1. SrNiSnGe2 (space group I4mm): BEEF-vdW volume 22 A^3/atom
2. Ga2AlN2As (space group P3m1), at 6 GPa: GGA-PBEsol volume 14 A^3/atom